Simulation summary

Within DFT (r2SCAN), an In atom (bonded to 4 O; 3.34 Å from the defect) at an O vacancy holding one H (charge +1; as H on metal; the missing O was bonded to 1 In, 1 Ga and 2 Zn; nearest metals Zn at 1.7 Å, Zn at 1.9 Å, Ga at 2.2 Å, In at 2.5 Å and Zn at 3.1 Å) in amorphous InGaZnO₄ with a low mass density of 4.75 g cm⁻³ (remark: not checked against measurements; a learned potential made the glass; without the cell's charged background, about 0.2 eV higher per unit of positive charge; with the core hole its sign may differ) is found to have an initial-state In 1s binding-energy shift (relative to its element's mean in the defect-free film) of 0.57 eV and an initial-state In 1s binding-energy shift (relative to the same atom without the defect) of 0.09 eV. Within DD-PBE0 on HSE06 geometries, a vacancy of Zn in wurtzite ZnO (P63mc) (charge 0, spin 1, about Cs symmetry, nucleus: O with 3 Zn at 1.89 to 1.90 Å, 3.52 Å from the atom with the most spin) is found to have an isotropic ¹⁷O hyperfine coupling a of -2.70 MHz, an axial ¹⁷O hyperfine coupling b (A∥ = a + 2b) of -2.81 MHz, a quadrupole coupling eQVzz/h of ¹⁷O of 3.36 MHz and a net spin on the atom (in its Voronoi cell) of 0.038 electrons. Within HISS, V_O near the interface of an amorphous Al₂O₃ layer on bixbyite In₂O₃(001) (2.4 Å into the bixbyite In2O3 from interface 1, total charge +1, reaction: H in the O vacancy → the vacancy + H on a nearby anion) (remark: one path at one site in one model; not checked against measurements) is found to have a forward barrier of 2.00 eV. Within DFT (r2SCAN), a vacancy on the Hf sublattice (VHf) in ferroelectric orthorhombic hafnia (total spin moment of 0 μB in the -2 charge state and 1 μB in the -3 charge state, with a metastable structure in the -3 charge state) (remark: one charge is never the lowest (negative U); one vibration describes it poorly; from an extrapolated curve; such barriers missed their lab check, and real ones can be far lower) is found to have a classical capture barrier from the configuration-coordinate curves (electron capture at charge -2) of 0.03 eV and a classical capture barrier from the configuration-coordinate curves (hole capture at charge -3) of 0.18 eV. Within r2SCAN on rescaled PBEsol geometries, a free-standing 0.78 nm thick (100) film of platinum (No. 225) (4 ML, T = 300 K, I ∥ [001]) (remark: not checked against measurements) is found to have a ballistic conductance per width (Fermi level shifted by -0.2 eV) of 15.6 G₀/nm, a ballistic conductance per width (Fermi level shifted by -0.1 eV) of 15.2 G₀/nm, a ballistic conductance per width (Fermi level shifted by +0.1 eV) of 13.5 G₀/nm and a ballistic conductance per width (Fermi level shifted by +0.2 eV) of 12.0 G₀/nm. Within transition-state theory on r2SCAN+rVV10, (cyclopentadienyl)tris(dimethylamido)hafnium adsorbed on a full inhibitor layer of acetic acid (bound by AcOH → C2H3O2* + ½ H2; 7.6 per nm²), less one molecule per cell, on bare Ru(0001) slab (lateral cell area 1.57 nm², under 10 Pa of gas) (remark: not checked against measurements; with estimated vibrations) is found to have a log10 of the equilibrium fractional coverage by the intact molecule, ignoring reactions (250 °C) of -9.8. Within HSE06 ΔSCF on r2SCAN geometries, an In atom (neighbours O at 2.09, 2.14, 2.17, 2.23, 2.26 and 2.33 Å; nearest metal In at 3.23 Å) in amorphous mixed oxide of indium, gallium and zinc in the atomic proportions 2:1:1 (pristine structure from quench run 5) (remark: not checked against measurements; a learned potential made the glass) is found to have a core-level In 3d binding-energy shift (relative to its element's mean in the defect-free film) of 0.10 eV. Within DFT (r2SCAN), a free-standing 0.44 nm diameter [110] nanowire of rhodium metal (No. 225) (3 atoms per unit cell) (remark: the relaxation wasn't fully converged; magnetic here, unlike the bulk, perhaps spuriously) is found to have a mean change in bond length on relaxing from the ideal cut of -3.7 % and a largest distance between nuclei across the wire of 2.4 Å. Within LDA on r2SCAN+rVV10 geometries, a zero-bias MIM junction of FE Hf₀.₅Zr₀.₅O₂(001) (Pca2_1) with W(110) on both sides (8 cation planes thick, ordered alloy, bcc W strained to fit the film, abrupt single-domain model, polarization counted from cubic fluorite, with Nb in place of all the outermost cations and 1/2 O added for each outermost cation at its top interface) (remark: not checked against measurements; such voltages were far off in lab checks, mostly with the wrong sign) is found to have a built-in voltage (top electron barrier minus bottom, at zero displacement field) of -0.07 V. Within DFT (r2SCAN), the 9 non-hydroxyl O atoms (those within 4 Å of the defect) at interstitial H (charge -1; as a hydroxyl; nearest metals Zn at 2.5 Å, Zn at 2.6 Å, In at 2.7 Å, In at 2.8 Å and Zn at 2.9 Å) in amorphous mixed oxide of indium, gallium and zinc in the atomic proportions 1:1:4 (remark: not checked against measurements; a learned potential made the glass; it may ionize in a larger cell; metals trap two of the electrons, and in HSE06 such forms are almost never as stable as charge +1; without the cell's charged background, about 0.2 eV higher per unit of positive charge) is found to have a mean initial-state O 1s binding-energy shift (relative to the same atoms without the defect) of -0.06 eV. F-43m 3C-SiC with N impurities filling 6.25% of the Si sites (N_N = 3.0×10²¹ cm⁻³) (neutral dopants in a periodic supercell, lattice constants fixed at the undoped r2SCAN values, 3m site symmetry, without SOC) was studied in HSE06 on r2SCAN geometries (remark: not checked against measurements; the valence band edge is ill-defined), where its calculated mean energy of the majority-spin impurity band in the gap (above the valence band edge) equals 1.00 eV, its calculated bottom of the majority-spin impurity band in the gap (above the valence band edge) equals 0.63 eV, its calculated top of the majority-spin impurity band in the gap (above the valence band edge) equals 1.18 eV, its filling of the majority-spin impurity band in the gap equals 100 %, its share on N of the majority-spin impurity band in the gap equals 35 % and its share on N's neighbors of the majority-spin impurity band in the gap equals 33 %. Within transition-state theory on r2SCAN+rVV10, a single Ru adatom on two layers of pseudomorphic Cu on Ir(111) (remark: not checked against measurements; the adatom is metastable, as it's lower once it enters or rearranges the surface; it's partly embedded in the top layer; the added element's arrangement is assumed) is found to have a rate per path of hopping in the easiest direction (25 °C) of 2e+08 s⁻¹, a rate per path of hopping in the easiest direction (100 °C) of 1.5e+09 s⁻¹, a rate per path of hopping in the easiest direction (250 °C) of 1.5e+10 s⁻¹ and a rate per path of hopping in the easiest direction (400 °C) of 5.5e+10 s⁻¹. CCCH₂O* dissociation to CH₂CC* + O* at the (111) surface of copper was studied in harmonic transition-state theory on r2SCAN+rVV10//rev-vdW-DF2 (remark: the same calculation in rev-vdW-DF2 missed its lab check on barriers), where its log10 of the forward rate constant in s⁻¹ (200 °C) equals 4.2, its log10 of the forward rate constant in s⁻¹ (300 °C) equals 5.8, its log10 of the forward rate constant in s⁻¹ (400 °C) equals 7.0 and its log10 of the backward rate constant in s⁻¹ (300 °C, per site at unit coverages) equals 5.8. Within RPA@PBEsol//r2SCAN+rVV10, the reaction HCl(g) → HCl(surface, split or whole) on Si0.5Ge0.5(100)-(2×1), with one H on each dimer atom, after adsorbing 3.3 HCl per nm² (1.23 nm² cell) (remark: r2SCAN+rVV10 missed its lab check on metals; a rebuilt layer, which a real surface needn't reach; one random arrangement of the alloy) is found to have a mean reaction energy (from zero up to this coverage) of -0.71 eV. Within rev-vdW-DF2, Ag_Pt defect in a free-standing 1T-PtS₂ monolayer (remark: such values missed their lab check) is found to have a transition level above valence band (-1/-2) of 2.45 eV, a transition level below conduction band (-1/-2) of -0.69 eV and a transition level relative to the vacuum level (-1/-2) of -4.11 eV. The initial uptake of HfCl4 after the inhibitor iodoethane (100 Pa; a full layer wherever it stays) on bare W(110) vs. amorphous Si₃N₄ (4.3 nm⁻² NH₂, 4.3 nm⁻² NH) (P_prec = 10 Pa) was studied in transition-state theory on rev-vdW-DF2//r2SCAN+rVV10 (no better than guessing on published processes) (remark: this method missed its lab check on sticking probabilities; first steps on ideal surfaces, not a film's selectivity; one patch of a glass that a learned potential made; the limits are for a further step that takes 1 s or no time; the slab has a lower form; this approach missed its lab check on selectivity; uptake on Si3N4 may be too high; uptake on W(110) is rough), where its lower limit of log10 of the uptake rate on W(110) over that on Si3N4 (150 °C) equals -17.9, its lower limit of log10 of the uptake rate on W(110) over that on Si3N4 (250 °C) equals -17.9, its lower limit of log10 of the uptake rate on W(110) over that on Si3N4 (350 °C) equals -17.9, its upper limit of log10 of the uptake rate on W(110) over that on Si3N4 (150 °C) equals -5.0, its upper limit of log10 of the uptake rate on W(110) over that on Si3N4 (250 °C) equals -4.9 and its upper limit of log10 of the uptake rate on W(110) over that on Si3N4 (350 °C) equals -4.8. C on O's site next to N on O's site in β-Ga2O3 (C2/m) (charge 0, spin 1/2, on the O site with 3 Ga at a mean 1.87 Å and the O site with 3 Ga at a mean 1.87 Å, about Cs symmetry, nucleus: Ga with 3 O at 1.83 to 1.84 Å and 1 N at 1.97 Å, 2.75 Å from the atom with the most spin, mean of 2 alike) was studied in PBEsol on HSE06 geometries (remark: this charge is never the stable one; the isotropic part lacks core polarization), where its isotropic ⁶⁹Ga hyperfine coupling a equals 190 MHz and its axial ⁶⁹Ga hyperfine coupling b (A∥ = a + 2b) equals 12.7 MHz. Within LC-ωPBE-D3(BJ)/SMD//B3LYP-D4, the aqueous cleavage of the Si-O bond of Si(CH2Cl)(OH)2-OSiH3 (a cluster model of a low-k film or a silane's monolayer) by HF with H3O⁺ (3 further explicit waters, etchant at 1 mol/L, its parts already together, associative path) (remark: this method missed its lab check) is found to have a Gibbs energy of the reactant complex relative to the separated reactants (25 °C) of 21.7 kJ/mol, a Gibbs energy of the first transition state relative to the separated reactants (Si-F forms and 3 H transfers, 25 °C) of 73.7 kJ/mol, a Gibbs energy of the first intermediate relative to the separated reactants (adduct, 25 °C) of 30.3 kJ/mol, a Gibbs energy of the second intermediate relative to the separated reactants (adduct, 25 °C) of 45.5 kJ/mol, a Gibbs energy of the third transition state relative to the separated reactants (H transfer, 25 °C) of 46.4 kJ/mol and a Gibbs energy of the third intermediate relative to the separated reactants (adduct, 25 °C) of 45.0 kJ/mol. Randomly placed Si atoms on Hf sites in hafnium mononitride (No. 225) (12.0 defects per 100 lattice sites, i.e. 24% of the Hf sublattice) was studied in r2SCAN on PBEsol geometries (remark: the lattice partly rebuilt itself on relaxing; not fully relaxed), where its rough share of the projected density of states at the Fermi level (on Hf) equals 78 %, its rough share of the projected density of states at the Fermi level (on N) equals 17 % and its rough share of the projected density of states at the Fermi level (on Si) equals 5 %. Zn on Al's site next to interstitial H in wurtzite AlN (P63mc) (in its lowest form at each charge) was studied in hybrid DFT (HSE06) (remark: the pair may not be bound; not checked against measurements), where its lowest principal value of the elastic dipole (positive if it expands the crystal) (charge -2, Fermi level at the valence band top) equals 2.3 eV, its middle principal value of the elastic dipole (positive if it expands the crystal) (charge -2, Fermi level at the valence band top) equals 16.8 eV and its highest principal value of the elastic dipole (positive if it expands the crystal) (charge -2, Fermi level at the valence band top) equals 17.0 eV. cadmium-doped ZrO₂ in the polar Pca2_1 phase, Cd on 9.38% of cation sites with compensating V_O on 4.69% of O sites (no applied stress, random alloy modelled by one Zr₂₉Cd₃O₆₁ SQS, single-domain, axis convention: 1 the longest axis, 3 parallel to P on the fluorite-referenced branch) was studied in hybrid DFT (HSE06) (remark: not checked against measurements; the polar phase is strongly distorted), where its elastic constant C11 equals 273 GPa, its elastic constant C22 equals 370 GPa, its elastic constant C33 equals 363 GPa, its elastic constant C23 equals 131 GPa, its elastic constant C13 equals 86 GPa and its elastic constant C12 equals 117 GPa. P on the Ga site (PGa) in cubic gallium(III) phosphide (charge 0, atom: P with 3 Ga at 2.32 Å, 2.2 Å from the defect) was studied in HSE06 ΔSCF on r2SCAN geometries (remark: such values missed their lab check, which had only other elements), where its core-level P 2p binding-energy shift (relative to the perfect crystal) equals -0.86 eV. Within hybrid DFT (HSE06), a Cr substitutional (CrSi) in diamond cubic silicon (charge 0, spin 1, about Td symmetry, nucleus: Si with 3 Si at 2.35 Å and 1 Cr at 2.44 Å, 2.44 Å from the atom with the most spin, mean of 4 alike) (remark: may be spin-contaminated; the isotropic part lacks core polarization) is found to have a principal ²⁹Si hyperfine value (smallest in size) of 77.4 MHz, a principal ²⁹Si hyperfine value (middle in size) of 77.4 MHz and a principal ²⁹Si hyperfine value (largest in size) of 115 MHz. Within PBE0-D3(BJ)//ωB97X-D3(BJ), the gas-phase dissociative electron attachment e⁻ + MoCl5(NHMe) → MoCl5⁻ + NHMe (remark: not checked against measurements) is found to have a thermochemical threshold energy at 0 K of -2.70 eV.